Ba3MgO4 (P63/mmc) / PBEsol (remark: doubtful: the cell and its end members may not have kept one structure) / mixing enthalpy with respect to P63/mmc BaO and P63/mmc MgO: 308.2 meV/atom